crystal & space group & theory & magnetic moment [μB/atom] \\
\hline
BaGdZn3GaO7 & P63mc & r²SCAN & 0.5 \\
SrIr$_2$O$_6$ & P-31m, No. 162 & r²SCAN & 0.0 \\
Ag(BF$_4$)F & C2/c, No. 15 & r²SCAN & 0.0 \\
SrCuF5 & C2/c & r²SCAN & 0.0 \\
NaGe$_2$VO$_6$ & C2/c, No. 15 & r²SCAN+U & 0.0 \\
LaNiB3O7 & Cmme & r²SCAN+U & 0.0 \\
LaIr$_2$O$_6$ & P-31m, No. 162 & r²SCAN & 0.0 \\
CuInF$_6$ & R-3, No. 148 & r²SCAN & 0.0 \\
Sc$_2$MgN & P6$_3$/mmc, No. 194 & r²SCAN & 0.0 \\
Mg$_2$FeF$_6$ & P4$_2$/mnm, No. 136 & r²SCAN+U & 0.4 \\
Sr$_4$Fe$_6$O$_{13}$ & Iba2, No. 45 & r²SCAN+U & 0.0 \\
KNpO$_2$(NO$_3$)$_3$ & C2/c, No. 15 & r²SCAN & 0.1 \\
PuRu$_2$Si$_2$ & I4/mmm, No. 139 & r²SCAN & 0.0 \\
LiEuPSe$_4$ & Ama2, No. 40 & r²SCAN+rVV10 & 0.0 \\
Li$_6$CoCl$_8$ Suzuki phase & - & r²SCAN+U & 0.0 \\
V$_2$O$_3$ & Iba2, No. 45 & r²SCAN+U & 0.0 \\
Gd$_3$Bi$_5$O$_{12}$ & I-43m, No. 217 & r²SCAN & 0.3 \\
CdV$_3$O$_7$ & Pnma, No. 62 & r²SCAN+U & 0.3 \\
Mn$_4$P$_6$ON$_{12}$ & I-43m, No. 217 & r²SCAN & 0.0 \\
EuAl2Se4 & Cccm & r²SCAN+rVV10 & 1.0 \\
ScRh$_3$O$_6$ & Cmmm, No. 65 & r²SCAN & 0.0 \\
TlCdFeF$_6$ & P-31c, No. 163 & r²SCAN+U & 0.0 \\
MoSiP$_3$O$_{11}$ & R-3c, No. 167 & r²SCAN+U & 0.0 \\
ScCrF6 & Fm-3m & r²SCAN+U & 0.0 \\
BaMnGaF$_7$ & C2/c, No. 15 & r²SCAN+U & 0.0 \\
LiCoAs & P4/nmm, No. 129 & r²SCAN & 0.0 \\
Sr$_2$V$_3$O$_8$(OH) & P2$_1$/m, No. 11 & r²SCAN+U & 0.0 \\
BaMnN$_3$ & Cmcm, No. 63 & r²SCAN & 0.0 \\
Ba$_3$MnSb$_2$O$_6$ & P-3m1, No. 164 & r²SCAN+U & 0.0 \\
Ca$_4$MnF$_{10}$ & R-3m, No. 166 & r²SCAN+U & 0.0 \\
CsAgF$_3$ & I4/mcm, No. 140 & r²SCAN & 0.0 \\
Ag$_3$SbF$_{12}$ & P-1, No. 2 & r²SCAN & 0.0 \\